single Al adatom on bare rutile TiO2(110) / r2SCAN+rVV10 (remark: the adatom is metastable, as it's lower once it enters or rearranges the surface; may depend on the cell and k-mesh; depends on the slab's thickness) / adatom–O bond length (shortest) at the most stable site: 1.80 Å / adatom height at the lowest-energy site, relative to the outermost atom of the clean surface: 0.71 Å / q_Bader at the most stable adsorption site: 1.79 e / magnitude of the Hirshfeld atomic spin population N↑ − N↓ of the adatom at the minimum-energy site: 0.76 Bohr magnetons
the reaction Ni(dmap)2* → Ni(dmap)* + dmap* on Ni/Si-terminated NiSi(111) precovered with 13.0 Si per nm², 1.54 nm² cell, dmap: 1-dimethylamino-2-propoxide / rev-vdW-DF2 (remark: the search may have missed a lower arrangement of the layer) / TS Ni···N distance (bond cleavage): 2.04 Å / imaginary frequency of the transition state (magnitude, rigid slab): 53 cm⁻¹ / net adsorbate charge at the transition state from Bader analysis: -0.30 e / zero-point vibrational energy correction to the forward reaction barrier: -0.06 eV
hafnon (hafnium silicate), Pt_Hf / HSE06 (remark: spin-orbit coupling matters here, and is left out; less sure for a partly filled d or f shell; the host's gap may be too narrow) / (−2/−4) level relative to the valence band maximum: 5.69 eV / (−2/−4) level's depth below the conduction band minimum: 1.56 eV
elementary step cyclo[C(CO)CCHCHCH]* → cyclo[CCCHCHCH]* + CO* over Pt(111) / harmonic transition-state theory on RPBE//rev-vdW-DF2 / 200 °C forward rate constant, log10(k/s⁻¹): 4.4 / 300 °C forward rate constant, log10(k/s⁻¹): 6.1 / 400 °C forward rate constant, log10(k/s⁻¹): 7.3 / log10 of the site-normalized backward rate constant in s⁻¹ at unit coverages, 300 °C: 4.4